DFT results

According to WC, Li2MgBr2Cl2 (space group Cmmm, No. 65) has a bulk modulus of 24 GPa.
At the GGA-PBEsol level, K4CdAs2 (space group R-3m, No. 166) shows a bulk modulus of 16 GPa.
At the GGA-PBEsol level, Cs2KRbAu2P2 (space group Pm, No. 6) shows a bulk modulus of 21 GPa.
According to SevenNet-0+D3(BJ) (machine-learned potential), HgIn4P4S (space group R3m, No. 160) has a bulk modulus of 60 GPa.
At the HSE06+D3(BJ) level, Pd2SiGeS8 (space group P-1, No. 2) shows a bulk modulus of 55 GPa.
At the HSE level, LiHf2Ti (space group P4/mmm) shows a bulk modulus of 61 GPa.
According to DFT-LDA, HgZn2S3 (space group R3m) has a bulk modulus of 74 GPa.
At the SevenNet-l3i5 (machine-learned potential) level, K3RbAu2P2 (space group Pm) shows a bulk modulus of 18 GPa.
At the GGA-PBEsol level, Cd2MnO3 (space group P63mc, No. 186) (remark: not the ground state) shows a bulk modulus of 107 GPa.
At the SevenNet-0 (machine-learned potential) level, ScIrCoGa (space group F-43m) shows a bulk modulus of 168 GPa.
According to GGA-PBEsol, LaScCu2O4 (space group P-3m1, No. 164) has a bulk modulus of 120 GPa.
According to DFT-LDA, Ga3InAs2Sb2 (space group Pmm2, No. 25) has a bulk modulus of 59 GPa.